Calculated properties

CoRu2Au (P4/mmm) by PBEsol (remark: doubtful) -> magnetocrystalline anisotropy energy (positive for an easy axis) -0.027 meV/atom
MgPd4Zn2Ga (Cmmm), P = 8 GPa by r2SCAN -> first-shell Zn bond distance (max.) 3.004 Å, ΔV/V_0 -4.700 %